DFT results

crystal  space group  case  method  remark  result
baddeleyite-type HfO2  -  tantalum-on-hafnium substitution (TaHf), charge state +1  HSE06  -  on-site spring constant k_min of tantalum in the most compliant direction 31.0 eV/Å²; on-site force constant of Ta along the intermediate principal axis 31.3 eV/Å²; on-site IFC of Ta (stiffest axis) 32.5 eV/Å²
4H-SiC  P63mc  Ta on C's site, 4H polytype, quasi-cubic (k) C site, charge +1, Ta relaxed off the site  r2SCAN  -  on-site spring constant k_min of tantalum in the most compliant direction 18.4 eV/Å²; on-site force constant of Ta along the intermediate principal axis 37.6 eV/Å²; on-site IFC of Ta (stiffest axis) 37.7 eV/Å²
AlAs  -  tantalum-on-aluminum substitution (TaAl), charge q = 0, 2S = 2  HSE06  -  isotropic on-site force constant of Ta 14.6 eV/Å²
AlN  -  tantalum-on-aluminum substitution (TaAl), charge state +2  r2SCAN  -  on-site spring constant k_min of tantalum in the most compliant direction 35.5 eV/Å²; on-site force constant of Ta along the intermediate principal axis 44.4 eV/Å²; on-site IFC of Ta (stiffest axis) 44.4 eV/Å²
Si  -  substitutional tantalum (TaSi), q = +1, Ta displaced from the lattice site after relaxation  PBEsol  from a small supercell, whose images affect the defect strongly  on-site spring constant k_min of tantalum in the most compliant direction 7.3 eV/Å²; on-site force constant of Ta along the intermediate principal axis 18.4 eV/Å²; on-site IFC of Ta (stiffest axis) 18.4 eV/Å²
ZnInGaO4  R3m  tantalum-on-gallium substitution (TaGa), ordered model, q = +2  r2SCAN  -  on-site spring constant k_min of tantalum in the most compliant direction 31.7 eV/Å²; on-site force constant of Ta along the intermediate principal axis 45.5 eV/Å²; on-site IFC of Ta (stiffest axis) 45.5 eV/Å²
alpha-Ga2O3  -  tantalum-on-gallium substitution (TaGa), charge state +2  PBEsol  -  on-site spring constant k_min of tantalum in the most compliant direction 29.4 eV/Å²; on-site force constant of Ta along the intermediate principal axis 34.5 eV/Å²; on-site IFC of Ta (stiffest axis) 34.5 eV/Å²
InP  -  tantalum-on-indium substitution (TaIn), charge q = 0, 2S = 2  PBEsol  from a small supercell, whose images affect the defect strongly  isotropic on-site force constant of Ta 16.2 eV/Å²
β-Si3N4  -  tantalum-on-silicon substitution (TaSi), charge state +1  r2SCAN  -  on-site spring constant k_min of tantalum in the most compliant direction 36.6 eV/Å²; on-site force constant of Ta along the intermediate principal axis 44.5 eV/Å²; on-site IFC of Ta (stiffest axis) 53.0 eV/Å²
bixbyite In2O3  Ia-3  tantalum-on-indium substitution (TaIn), +2 charge state, on the C2 indium site  PBEsol  -  on-site spring constant k_min of tantalum in the most compliant direction 27.4 eV/Å²; on-site force constant of Ta along the intermediate principal axis 29.9 eV/Å²; on-site IFC of Ta (stiffest axis) 31.5 eV/Å²